Computed values

crystal  method  remark  result
Pmc21 AlGaN2(100) [wurtzite (11-20)] on P21/c La2Si2O7(011)  r2SCAN+rVV10 with HSE06 band edges  -  valence band offset (AlGaN2 relative to La2Si2O7) 1.55 eV; conduction band offset (AlGaN2 relative to La2Si2O7) -1.01 eV
6H-SiC(0001)/TiS interface  r2SCAN with HSE06 band edges  this method failed its lab check  electron barrier height -0.12 eV; hole barrier height 3.03 eV
CdCN2(01-12) [R-3m] contacted by HoHg(110) [Pm-3m]  r2SCAN+rVV10 with HSE06 band edges  this method failed a lab check: a barrier's change between two metals on one substrate; 4f levels left out  electron barrier height 1.31 eV; hole barrier height 2.29 eV
Al0.3125Ga0.6875As/GaAs on GaAs(001)  HSE06 with spin–orbit coupling  -  conduction band offset (GaAs relative to Al0.3125Ga0.6875As) -0.233 eV; valence band offset (Al0.3125Ga0.6875As relative to GaAs) -0.181 eV; theoretical E_g(Al0.3125Ga0.6875As) 1.718 eV; theoretical E_g(GaAs) 1.304 eV
interface between Re(0001) and PdCoO2(01−12)  r2SCAN+rVV10  this method failed its lab check  work of separation 2.84 J m-2; work of adhesion (capped at twice the metal surface energy) 2.84 J m-2; Young's contact angle 97 °
β-(Al0.125Ga0.875)2O3/β-(Al0.375Ga0.625)2O3, coherently strained to (001)-oriented β-(Al0.375Ga0.625)2O3  a dielectric-dependent hybrid with spin–orbit coupling  -  conduction band offset (β-(Al0.375Ga0.625)2O3 relative to β-(Al0.125Ga0.875)2O3) 0.471 eV; theoretical E_g(β-(Al0.125Ga0.875)2O3) 5.407 eV; theoretical E_g(β-(Al0.375Ga0.625)2O3) 5.937 eV
BaAu2O4(112) [I4_1/a] deposited on SrSe(100) [Fm-3m]  r2SCAN+rVV10  -  work of separation 1.34 J m-2; d_min (film–substrate) 1.85 angstrom; interface dipole (ID) 1.04 eV
I4/mmm Mn2Au(001) on P63/mmc WSe2(0001)  r2SCAN+rVV10 with HSE06 band edges  this method failed a lab check: a barrier's change between two metals on one substrate  electron barrier height 0.45 eV; hole barrier height 0.96 eV
InGaP2(110)/Hf5Ge3 interface  r2SCAN  -  specific interface energy γ_i 0.10 J m-2
BiO2(100) [C2/c] deposited on MoO3(100) [Pnma]  r2SCAN+rVV10  -  work of separation 0.23 J m-2; d_min (film–substrate) 2.97 angstrom; interface dipole (ID) -1.12 eV
AlGaN2(000-1)/WGe2 interface  r2SCAN  -  specific interface energy γ_i 2.22 J m-2
WSe2(0001) [P6_3/mmc] on RbTbSe2(0001) [R-3m]  r2SCAN+rVV10 with HSE06 band edges  4f levels left out  valence band offset (WSe2 relative to RbTbSe2) -0.86 eV; conduction band offset (WSe2 relative to RbTbSe2) -1.98 eV
Zn2SnO4(001) [Imma] [spinel (100)] deposited on RuSb2(010) [Pnnm]  r2SCAN+rVV10  -  work of separation 1.28 J m-2; d_min (film–substrate) 1.99 angstrom; interface dipole (ID) 0.14 eV
LaYO3(110) [Pnma] deposited on YInO3(11-20) [P6_3cm]  r2SCAN+rVV10  -  work of separation 1.09 J m-2; d_min (film–substrate) 2.05 angstrom; interface dipole (ID) -1.28 eV
NiSi2(111) [Fm-3m] deposited on In(101) [I4/mmm]  r2SCAN+rVV10  -  work of separation 1.42 J m-2; d_min (film–substrate) 2.70 angstrom; contact potential V_c 0.71 eV
largely disordered Sc3Nb on amorphous ZrO2 with 7 O/nm² between them  r2SCAN  a learned potential made the glass  electrode work function (WF) after interface cleavage 3.321 eV
InGaO3(0001) [P6_3/mmc] on GeO2(10-10) [P3_121]  r2SCAN+rVV10 with HSE06 band edges  -  valence band offset (InGaO3 relative to GeO2) 0.38 eV; conduction band offset (InGaO3 relative to GeO2) -1.76 eV
interface between CuPd(110) and YB6(111)  r2SCAN+rVV10  -  interlayer distance at the interface 1.66 angstrom
KNbO3/Sr0.5Pb0.5HfO3, coherently strained to (001)-oriented KNbO3  a dielectric-dependent hybrid with spin–orbit coupling  -  valence band offset (KNbO3 relative to Sr0.5Pb0.5HfO3) -0.722 eV; theoretical E_g(KNbO3) 2.889 eV; theoretical E_g(Sr0.5Pb0.5HfO3) 3.891 eV
WO3(001) [P4/nmm] deposited on Sb2Te3(0001) [R-3m]  r2SCAN+rVV10  -  work of separation 0.26 J m-2; d_min (film–substrate) 3.02 angstrom; interface dipole (ID) 1.43 eV
AlInAs2(001) [P-4m2] [zincblende (100)] deposited on Ba4Sb2O(001) [I4/mmm]  r2SCAN+rVV10  -  work of separation 0.85 J m-2; d_min (film–substrate) 2.82 angstrom; interface dipole (ID) 1.07 eV
GaN(10-10)/La2Ni3 interface  r2SCAN with HSE06 band edges  this method failed its lab check  electron barrier height 0.94 eV; hole barrier height 2.21 eV
R-3m YOF(0001) on P21/m TiS3(10-1)  r2SCAN+rVV10 with HSE06 band edges  -  valence band offset (YOF relative to TiS3) -2.12 eV; conduction band offset (YOF relative to TiS3) 3.45 eV
1L-ZrNBr/1L-BiI3  HSE06 with r2SCAN's spin-orbit shift  -  theoretical E_g(BiI3) 2.164 eV; theoretical E_g(ZrNBr) 2.579 eV